Computed values

Within transition-state theory on rev-vdW-DF2//r2SCAN+rVV10, (cyclopentadienyl)tris(dimethylamido)hafnium adsorbed on a full inhibitor layer of butylamine (bound by BuNH2 → C4H10N* + ½ H2; 2.5 per nm²) on bare Ru(0001) (1.57 nm² cell) (remark: not checked against measurements; with estimated vibrations) is found to have a log10 of the molecular desorption rate constant in s⁻¹ at 150 °C of 11.7. An O atom (bonded to 2 Ga and 1 Zn; 3.81 Å from the defect) (the higher in coupling of 2 such) at an O vacancy holding one H (charge -1; as H on metal; the missing O was bonded to 3 Ga; nearest metals Ga at 1.4 Å, In at 2.1 Å, Zn at 2.4 Å, Ga at 3.3 Å and Ga at 3.4 Å) in non-crystalline In–Ga–Zn oxide with [In]:[Ga]:[Zn] = 1:3:2 was studied in r2SCAN meta-GGA (remark: such values missed their lab check; a learned potential made the glass; metals trap two of the electrons, and in HSE06 such forms are almost never as stable as charge +1), where its nuclear quadrupole coupling constant C_Q of ¹⁷O equals 5.50 MHz and its EFG tensor asymmetry equals 0.04. A Ga atom (bonded to 4 O; 3.21 Å from the defect) at an O vacancy holding two H (charge +2; as one H on metal and a hydroxyl; the missing O was bonded to 2 Ga and 2 Zn; nearest metals Ga at 1.8 Å, Ga at 1.9 Å, Zn at 2.6 Å, Zn at 3.4 Å and Zn at 3.6 Å) in amorphous InGaZnO4 with a low mass density of 5.24 g cm⁻³ was studied in r2SCAN meta-GGA (remark: not checked against measurements; a learned potential made the glass; includes a lasting rearrangement of the glass; without the cell's charged background, about 0.2 eV higher per unit of positive charge; with the core hole its sign may differ), where its initial-state Ga 1s core-level binding energy shift relative to the Ga average in the defect-free film equals 0.09 eV and its initial-state chemical shift of the Ga 1s XPS binding energy from the same atom's defect-free value equals 0.02 eV. Within transition-state theory on PBEsol with r2SCAN+rVV10's prefactor, S_1 on Mo(110) (remark: the same calculation in r2SCAN+rVV10 missed its lab check on barriers) is found to have a hopping rate per path in the easiest direction at 25 °C of 4.8 s⁻¹, a hopping rate per path in the easiest direction at 100 °C of 1000 s⁻¹, a hopping rate per path in the easiest direction at 250 °C of 480000 s⁻¹ and a hopping rate per path in the easiest direction at 400 °C of 1.4e+07 s⁻¹. F-doped amorphous In-Zn-O (one F_O, In:Zn = 1:1) (avg. over sites) was studied in HSE06 hybrid DFT (remark: a learned potential made the glass; not checked against measurements), where its energy of the oxygen vacancy filling reaction with half a molecule of F2 (defect charge +2 unfilled and +1 filled, Fermi level at the conduction band minimum, negative if favoured) equals -4.22 eV. Within r2SCAN+rVV10, a free-standing (100) slab of nonpolar orthorhombic (Pbcn) Hf0.5Zr0.5O2 with 8 cation layers (pristine surface, alternating planes of hafnium and zirconium, indexed using lattice parameters 4.9, 5.7 and 5.2 Å) (remark: not checked against measurements) is found to have an in-plane surface stress τ in the direction of the 5.21 Å cell vector (positive in tension) of -3.58 N/m, a surface stress σs perpendicular to the 5.21 Å cell vector (negative if compressive) of -0.53 N/m and an absolute shear surface stress along the 5.21 Å lattice vector of 0.23 N/m. Within PBE0-D3(BJ), the gas-phase reaction Mg(NEtMe)2 + NH3 → Mg(NH2)(NEtMe) + HNEtMe is found to have a magnitude of the imaginary frequency at the transition state of 1225 cm^-1, a N-H distance of the breaking bond at the TS of 1.277 angstrom, a Mg-N distance of the breaking bond at the TS of 2.062 angstrom, an interatomic distance between nitrogen and hydrogen in the transition state, for the bond that forms of 1.358 angstrom and an interatomic distance between magnesium and nitrogen in the transition state, for the bond that forms of 2.065 angstrom. O vacancy with added N near the amorphous Al2O3/amorphous In3GaZn2O8 interface (within non-crystalline Al2O3, 5.2 Å from interface no. 1) was studied in HSE06 hybrid DFT (remark: one site in one model; a nearby site is lower; a lower state of another sort isn't counted; a lower structure may be missing; not checked against measurements), where its ΔE of the passivation reaction with N2 molecules as reference, EF = midgap of a-In3GaZn2O8 (ΔE < 0 exothermic) equals 3.00 eV and its energy change on passivation from NH3, evolving 3/2 H2, with the Fermi level at midgap of amorphous In3GaZn2O8 (exothermic < 0) equals 4.11 eV. Within RPBE//rev-vdW-DF2, the reaction TiBr4* + Al* → TiBr3* + AlBr* on Al-terminated γ-TiAl(110) is found to have an energy barrier measured from the isolated adsorbed reactants of 0.14 eV. Within DFT-LDA, anatase-phase TiO2 in which 1 Sc and 1 P replace Ti atoms in a cell of 8 formula units (T = 0 K, single domain, strain fixed at the zero-stress geometry, most favorable configuration found, SG Cm, ideal anatase cell axes, a ≤ b) (remark: the same calculation in r2SCAN+rVV10 missed its lab check) is found to have a secant permittivity along a between ±1 MV/cm of 31.2, an electric-field-induced polarisation in the a direction at 1 MV/cm of 2.68 μC cm⁻² and a Wst (1 MV/cm, E ∥ a) of 1.33 J/cm³. the fluorine adatom layer on (110)-oriented tetragonal-phase MoSi2 with Mo/Si surface termination (lateral cell area: 1.25 nm²) was studied in RPBE//rev-vdW-DF2 (remark: not checked against measurements; the surface itself rearranges; at best metastable in rev-vdW-DF2), where its average formation energy per adsorbate at a coverage of 11.2 nm⁻², relative to gas-phase F2 equals -3.12 eV and its average formation energy per adsorbate at a coverage of 13.6 nm⁻², relative to gas-phase F2 equals -2.98 eV. wurtzite GaN with In on 33.3% of the cation sites ((0001) film at -3% biaxial strain, one quasi-random Ga32In16N48 cell, uniform polarization reversal through the layered hexagonal structure) was studied in r2SCAN meta-GGA (remark: not checked against measurements), where its ferroelectric switching barrier equals 601.7 meV per formula unit, its energy difference between the reversed and initial states at fixed dopant positions equals 0.2 meV per formula unit and its c-axis spontaneous polarization, half the polarization change on switching equals 136.2 μC cm⁻². Dichlorobis(cyclopentadienyl)hafnium adsorbed on a-SiO2 with an OH site density of 4.1 sites/nm² (slab cell with a surface area of 1.45 nm²) was studied in r2SCAN+rVV10 (remark: one patch of a glass that a learned potential made; the reference surface relaxed to a lower form; the slab has a lower form), where its shortest adsorbate–surface Cl–H distance (Cl of the adsorbate, H of the surface) equals 2.09 angstrom and its Q_Bader(adsorbate) equals 0.07 e. Within HSE06 (partly with r2SCAN force constants) + Boltzmann transport (3- and 4-phonon and isotope scattering), B3 AlP (remark: only informally compared with measurements) is found to have a phonon heat conductivity at a temperature of 200 K of 191 W/m·K, a phonon heat conductivity at a temperature of 300 K of 105 W/m·K, a phonon heat conductivity at a temperature of 400 K of 72.1 W/m·K and a phonon heat conductivity at a temperature of 600 K of 43.6 W/m·K. In experiments on AlP (F-43m), the thermal conductivity is 90 W/(m K) (zincblende, 298 K). an isolated pair of neutral Sr and Hf atoms (lowest electronic state found, positive if the Hf end is positive) was studied in scalar-relativistic r2SCAN, where its dipole moment at a separation of 2.4 Å equals -4.30 D, its dipole moment at a separation of 2.6 Å equals -2.60 D and its dipole moment at a separation of 2.8 Å equals -1.92 D. Within transition-state theory on rev-vdW-DF2//r2SCAN+rVV10, tricarbonyl(trimethylenemethane)ruthenium adsorbed on a full inhibitor layer of acetylacetone (enol) (bound by Hacac + OH* → C5H7O2* + H2O; 3.0 per nm²), less one molecule per cell, on hydroxylated monoclinic ZrO2(-111), with 4.5 bridging OH per nm² (1.33 nm² cell, gas at 10 Pa) (remark: not checked against measurements; the reference layer relaxed to a lower form; with estimated vibrations) is found to have a log10 of the equilibrium fractional coverage of the molecular (non-dissociated) precursor state at 250 °C, ignoring its reactions of -9.7.